Calculated properties

formula; space group; system; functional; result
samarium orthovanadate; I41/amd, no. 141; temperature: 300; Boltzmann equation in PET-OMat, on a structure that the potential relaxed and DFT didn't; "mean LTC at 300 K (phonon Boltzmann equation, machine-learned force field) 6.75 W/mK; κ_ph at 300 K along the most thermally conductive direction, from the BTE using a machine learning potential (MLP) 8.83 W/mK; smallest principal value of the MLIP-based BTE lattice thermal conductivity tensor at 300 K 5.71 W/mK; ratio of κ_L along the most conductive direction to that along the least conductive at 300 K (Boltzmann transport, ML interatomic potential) 1.55; isotropic average of κ_l at 300 K in the absence of isotopic disorder (MLFF-based Boltzmann transport calculation) 6.82 W/mK; average phonon broadening relative to mode frequency at 300 K from the BTE with a machine-learning force field 2.1 %"
aluminium tantalate; P2/c, no. 13; -; r²SCAN; high-frequency dielectric constant ε_∞ (r2SCAN) 4.25
Rb2CuRhBr6; I4, no. 79; -; r²SCAN+rVV10; "D_calc 4.99 g/cc; E_compound − E_competing phases 27 meV per atom; cohesive energy of the solid 3.14 eV per atom"
thorium nitride chloride; P4/nmm, no. 129; -; r²SCAN+rVV10; ΔE_f -2.51 eV per atom
CaPtP; P-6m2, no. 187; -; r²SCAN; "D_calc 7.40 g/cc; E_compound − E_competing phases 26 meV per atom; cohesive energy of the solid 4.98 eV per atom; Fermi-level density of states 0.39 per eV per atom"
stannous monofluorophosphate; Cc, no. 9; -; r²SCAN; ΔE_f -2.21 eV per atom
Rb2SrCl4; I4/mmm, no. 139; -; r²SCAN+D3; cell volume per atom 36.7 A^3/atom
Na3AcI6; C2; -; HSE; computed minimum direct band gap 4.73 eV
LiAgBr2; Pmn21, no. 31; -; r²SCAN, for one domain at 0 K; abs(d_33) 34.8 pC/N
cubic perovskite AgMgF3; Pm-3m, no. 221; -; HSE06, of the electrons alone, at long wavelengths; "double refraction 0.000; optical refractive index 1.560"
Ruddlesden–Popper Cs2SnI2Cl2; I4/mmm; -; r²SCAN+rVV10; "D_calc 4.06 g/cc; E_compound − E_competing phases -8 meV per atom; cohesive energy of the solid 3.11 eV per atom"
columbite-type magnesium metavanadate; -; -; r²SCAN+rVV10; computed VBM–CBM gap 2.47 eV